| Compound | Symmetry | System | Method | Remark | Result |
|---|---|---|---|---|---|
| YScIr | Pnma | (001) surface, 8.6 Å film | r2SCAN+rVV10 | doubtful: it includes the strain energy of another functional's geometry | surface energy per unit area 1.4 J/m^2 |
| intermetallic CaCu2Zn2 | I4/mmm | neutral native Cu interstitial (Cu(i)), periodic cell with 25 atoms | DFT (LDA) | - | density of states within about 0.4 eV of the Fermi energy 0.432 states/eV per atom |
| HfGeO4 (hafnium germanate) | I4_1/amd | - | DFT-r2SCAN | - | enthalpy of formation -2.8 eV atom⁻¹ |
| intermetallic Co3PdFe | Cmcm | - | BEEF-vdW | - | net spin moment 1.6 μ_B/atom |
| ScRhCu4 | F-43m | Lu substituting for Sc, 1 in 4 | r2SCAN+SOC | - | energy of substitution 0.0 eV |
| scheelite-type zirconium orthosilicate | - | substitutional La impurity at the Zr site (La(Zr)), 1 out of 4 | DFT-r2SCAN | - | net spin magnetization integrated over the cell 1 μ_B; maximum local spin moment 0.214 μ_B |
| (10-10) intermetallic NbMn2 surface | P6_3/mmc | 8.2 Å slab | DFT-r2SCAN | - | density of states within about 0.2 eV of the Fermi energy 1.365 states/eV per atom |
| ScGaAlInN4 | Pm | - | HISS | - | calculated largest eigenvalue gap in the neighborhood of the Fermi level 3.805 eV; calculated HOMO-LUMO gap 3.805 eV |